Computed values

Within PET-OMat-S (machine-learned potential), a nanosheet of VOBr (in-plane εxx = εyy = +4%) is found to have a total energy per atom referenced to zero strain of 28.50 meV/atom and a mean normal membrane stress (tension positive) of 4.960 N/m.

Within SevenNet-0 (machine-learned potential), Cs2FeCdC6N6 in Fm-3m (+1.2% biaxial strain in the (001) plane) is found to have a total energy per atom referenced to zero strain of 1.041 meV/atom and an average in-plane normal stress (+ tensile, − compressive) of 0.698 GPa.

tetragonal Ba4PbTi5O15 in P4/mmm (uniaxial strain ε = -1.5% along [110]) was studied in MACE-MPA-0 (machine-learned potential), where its total energy per atom referenced to zero strain equals 2.463 meV/atom and its uniaxial stress (+ tensile, − compressive) equals -4.082 GPa.

Within rigid-ion Morse (force field), SnSiO4 in P2 (+1.5% uniaxial strain along [100]) is found to have a total energy per atom referenced to zero strain of 0.613 meV/atom and a uniaxial stress (+ tensile, − compressive) of 0.906 GPa.